First-principles data

We ran HSE06 + spin-orbit coupling on ZnCdTe (Zn fraction 0.125)/Zn<sub>0.5625</sub>Mg<sub>0.4375</sub>Se<sub>0.125</sub>Te<sub>0.875</sub> on Zn<sub>0.25</sub>Cd<sub>0.75</sub>Te(001) and found that its E<sub>c</sub>(Zn<sub>0.5625</sub>Mg<sub>0.4375</sub>Se<sub>0.125</sub>Te<sub>0.875</sub>) - E<sub>c</sub>(Zn<sub>0.125</sub>Cd<sub>0.875</sub>Te) is 0.536 eV, its E<sub>v</sub>(Zn<sub>0.125</sub>Cd<sub>0.875</sub>Te) - E<sub>v</sub>(Zn<sub>0.5625</sub>Mg<sub>0.4375</sub>Se<sub>0.125</sub>Te<sub>0.875</sub>) is 0.234 eV, its calculated energy gap of Zn<sub>0.125</sub>Cd<sub>0.875</sub>Te is 1.30 eV and its calculated energy gap of Zn<sub>0.5625</sub>Mg<sub>0.4375</sub>Se<sub>0.125</sub>Te<sub>0.875</sub> is 2.07 eV.

We ran a dielectric-dependent hybrid + spin-orbit coupling on β-AlGaO<sub>3</sub>/β-(Al<sub>0.625</sub>Ga<sub>0.375</sub>)<sub>2</sub>O<sub>3</sub> on β-Ga<sub>2</sub>O<sub>3</sub>(010) and found that its E<sub>c</sub>(β-(Al0.625Ga0.375)2O3) - E<sub>c</sub>(β-AlGaO3) is 0.187 eV, its calculated energy gap of β-AlGaO<sub>3</sub> is 6.12 eV and its calculated energy gap of β-(Al0.625Ga0.375)2O3 is 6.37 eV.

We ran HSE06 + spin-orbit coupling on ZnCdSe (Zn fraction 0.0625)/CdMgSe (Cd fraction 0.5625) on Zn<sub>0.125</sub>Cd<sub>0.875</sub>Se(001) and found that its E<sub>c</sub>(Cd<sub>0.5625</sub>Mg<sub>0.4375</sub>Se) - E<sub>c</sub>(Zn<sub>0.0625</sub>Cd<sub>0.9375</sub>Se) is 0.466 eV, its E<sub>v</sub>(Zn<sub>0.0625</sub>Cd<sub>0.9375</sub>Se) - E<sub>v</sub>(Cd<sub>0.5625</sub>Mg<sub>0.4375</sub>Se) is 0.332 eV, its calculated energy gap of Zn<sub>0.0625</sub>Cd<sub>0.9375</sub>Se is 1.41 eV and its calculated energy gap of Cd<sub>0.5625</sub>Mg<sub>0.4375</sub>Se is 2.21 eV.

We ran HSE06 + spin-orbit coupling on In<sub>0.5625</sub>Ga<sub>0.4375</sub>As<sub>0.25</sub>P<sub>0.75</sub>/In<sub>0.5625</sub>Al<sub>0.25</sub>Ga<sub>0.1875</sub>As on InP(001) and found that its E<sub>c</sub>(In<sub>0.5625</sub>Al<sub>0.25</sub>Ga<sub>0.1875</sub>As) - E<sub>c</sub>(In<sub>0.5625</sub>Ga<sub>0.4375</sub>As<sub>0.25</sub>P<sub>0.75</sub>) is -0.115 eV, its E<sub>v</sub>(In<sub>0.5625</sub>Ga<sub>0.4375</sub>As<sub>0.25</sub>P<sub>0.75</sub>) - E<sub>v</sub>(In<sub>0.5625</sub>Al<sub>0.25</sub>Ga<sub>0.1875</sub>As) is -0.0813 eV, its calculated energy gap of In<sub>0.5625</sub>Ga<sub>0.4375</sub>As<sub>0.25</sub>P<sub>0.75</sub> is 1.18 eV and its calculated energy gap of In<sub>0.5625</sub>Al<sub>0.25</sub>Ga<sub>0.1875</sub>As is 0.981 eV.

When In<sub>0.875</sub>Al<sub>0.125</sub>P<sub>0.9375</sub>Sb<sub>0.0625</sub>/InP on InP(110) is calculated with HSE06 + spin-orbit coupling, the E<sub>c</sub>(InP) - E<sub>c</sub>(In<sub>0.875</sub>Al<sub>0.125</sub>P<sub>0.9375</sub>Sb<sub>0.0625</sub>) is -0.0766 eV, the E<sub>v</sub>(In<sub>0.875</sub>Al<sub>0.125</sub>P<sub>0.9375</sub>Sb<sub>0.0625</sub>) - E<sub>v</sub>(InP) is 0.170 eV, the calculated energy gap of In<sub>0.875</sub>Al<sub>0.125</sub>P<sub>0.9375</sub>Sb<sub>0.0625</sub> is 1.29 eV and the calculated energy gap of InP is 1.38 eV.

We ran a dielectric-dependent hybrid + spin-orbit coupling on SrHfO<sub>3</sub>/La<sub>0.5</sub>Y<sub>0.5</sub>Sc<sub>0.25</sub>In<sub>0.75</sub>O<sub>3</sub> on SrHfO<sub>3</sub>(001) (remark: this method failed a lab check: barrier for electrons) and found that its E<sub>c</sub>(La<sub>0.5</sub>Y<sub>0.5</sub>Sc<sub>0.25</sub>In<sub>0.75</sub>O<sub>3</sub>) - E<sub>c</sub>(SrHfO<sub>3</sub>) is -0.498 eV.

When GaAs/Al<sub>0.875</sub>Ga<sub>0.125</sub>As<sub>0.625</sub>Sb<sub>0.375</sub> on GaAs(001) is calculated with HSE06 + spin-orbit coupling, the E<sub>c</sub>(Al<sub>0.875</sub>Ga<sub>0.125</sub>As<sub>0.625</sub>Sb<sub>0.375</sub>) - E<sub>c</sub>(GaAs) is 0.101 eV, the E<sub>v</sub>(GaAs) - E<sub>v</sub>(Al<sub>0.875</sub>Ga<sub>0.125</sub>As<sub>0.625</sub>Sb<sub>0.375</sub>) is -0.198 eV, the calculated energy gap of GaAs is 1.30 eV and the calculated energy gap of Al<sub>0.875</sub>Ga<sub>0.125</sub>As<sub>0.625</sub>Sb<sub>0.375</sub> is 1.21 eV.

We ran HSE06 + spin-orbit coupling on InAs0.9375Sb0.0625/In0.8125Al0.1875As on AlSb(001) and found that its E<sub>c</sub>(In<sub>0.8125</sub>Al<sub>0.1875</sub>As) - E<sub>c</sub>(InAs<sub>0.9375</sub>Sb<sub>0.0625</sub>) is 0.226 eV, its E<sub>v</sub>(InAs<sub>0.9375</sub>Sb<sub>0.0625</sub>) - E<sub>v</sub>(In<sub>0.8125</sub>Al<sub>0.1875</sub>As) is 0.0804 eV, its calculated energy gap of InAs<sub>0.9375</sub>Sb<sub>0.0625</sub> is 0.137 eV and its calculated energy gap of In<sub>0.8125</sub>Al<sub>0.1875</sub>As is 0.443 eV.

We ran HSE06 + spin-orbit coupling on In0.125Al0.875N/Al0.375Ga0.625N on In0.1875Al0.8125N(0001) and found that its E<sub>c</sub>(Al<sub>0.375</sub>Ga<sub>0.625</sub>N) - E<sub>c</sub>(In<sub>0.125</sub>Al<sub>0.875</sub>N) is -0.218 eV, its calculated energy gap of In<sub>0.125</sub>Al<sub>0.875</sub>N is 4.33 eV and its calculated energy gap of Al<sub>0.375</sub>Ga<sub>0.625</sub>N is 3.87 eV.

We ran a dielectric-dependent hybrid + spin-orbit coupling on KTa<sub>0.5</sub>Nb<sub>0.5</sub>O<sub>3</sub>/Y<sub>0.5</sub>Bi<sub>0.5</sub>ScO<sub>3</sub> on KTa<sub>0.5</sub>Nb<sub>0.5</sub>O<sub>3</sub>(001) (remark: this method failed a lab check: barrier for electrons) and found that its E<sub>c</sub>(Y<sub>0.5</sub>Bi<sub>0.5</sub>ScO<sub>3</sub>) - E<sub>c</sub>(KTa<sub>0.5</sub>Nb<sub>0.5</sub>O<sub>3</sub>) is 1.72 eV.

We ran HSE06 + spin-orbit coupling on In<sub>0.625</sub>Al<sub>0.25</sub>Ga<sub>0.125</sub>As<sub>0.3125</sub>P<sub>0.6875</sub>/AlGaAs (Al fraction 0.0625) on Al<sub>0.25</sub>Ga<sub>0.75</sub>As(001) and found that its E<sub>c</sub>(Al<sub>0.0625</sub>Ga<sub>0.9375</sub>As) - E<sub>c</sub>(In<sub>0.625</sub>Al<sub>0.25</sub>Ga<sub>0.125</sub>As<sub>0.3125</sub>P<sub>0.6875</sub>) is -0.0533 eV, its E<sub>v</sub>(In<sub>0.625</sub>Al<sub>0.25</sub>Ga<sub>0.125</sub>As<sub>0.3125</sub>P<sub>0.6875</sub>) - E<sub>v</sub>(Al<sub>0.0625</sub>Ga<sub>0.9375</sub>As) is -0.291 eV, its calculated energy gap of In<sub>0.625</sub>Al<sub>0.25</sub>Ga<sub>0.125</sub>As<sub>0.3125</sub>P<sub>0.6875</sub> is 1.71 eV and its calculated energy gap of Al<sub>0.0625</sub>Ga<sub>0.9375</sub>As is 1.37 eV.

We ran a dielectric-dependent hybrid + spin-orbit coupling on PbSnO<sub>3</sub>/Ba<sub>0.5</sub>Pb<sub>0.5</sub>SnO<sub>3</sub> on Ba<sub>0.5</sub>Pb<sub>0.5</sub>SnO<sub>3</sub>(001) (remark: this method failed a lab check: barrier for electrons) and found that its E<sub>c</sub>(Ba<sub>0.5</sub>Pb<sub>0.5</sub>SnO<sub>3</sub>) - E<sub>c</sub>(PbSnO<sub>3</sub>) is -0.496 eV.